Q: What does HSE06+D3 give for In2TeSe in Cm (+2% uniaxial strain along [010])?
A: The computed minimum direct band gap is 1.479 eV, the E(ε) − E(0) is 1.722 meV atom⁻¹ and the uniaxial tensile stress (negative in compression) is 0.861 GPa.

Q: What does SCAN give for AlBNP in Pmc2_1, No. 26 (-1.5% biaxial strain parallel to (100))?
A: The computed minimum direct band gap is 1.275 eV.

Q: What does PBEsol+SOC give for Th2N2Se in P-3m1, No. 164 (+1% [1-100] uniaxial strain)?
A: The computed minimum direct band gap is 1.464 eV.

Q: What does HSE06 give for AgScTe2 in P-3m1, No. 164?
A: The computed minimum direct band gap is 1.718 eV.

Task: estimate the TASK result for BaSi6N8O in Imm2, No. 44 (at 3 GPa).
Answer: computed minimum direct band gap 6.026 eV

Q: What does LC-ωPBE give for NaS in C2/m, No. 12?
A: The computed minimum direct band gap is 7.963 eV.

Q: What does HSEsol+SOC give for SnLa2SrO6 in R3, No. 146?
A: The computed minimum direct band gap is 5.549 eV.

Q: What does PBEsol+SOC give for Ge3SeTe2 in P3m1 (+1.2% biaxial strain in the (0001) plane)?
A: The computed minimum direct band gap is 0.607 eV.

Task: estimate the v2-sregTM result for Ba2Bi2O2S3 in C2/m (-2.25% biaxial strain in the (100) plane, other dimensions held).
Answer: computed minimum direct band gap 1.938 eV

Q: What does PBEsol give for InBa2O3Br in P4/nmm, No. 129 (-2% biaxial strain parallel to (001))?
A: The computed minimum direct band gap is 2.583 eV.

Task: estimate the MVS result for Zn5HgSe2Te4 in P3m1, No. 156.
Answer: computed minimum direct band gap 1.684 eV

Task: estimate the PBEsol0 result for Al5P3Sb2 in R3m, No. 160 (lattice fixed to that of Ga5P3Sb2).
Answer: computed minimum direct band gap 1.893 eV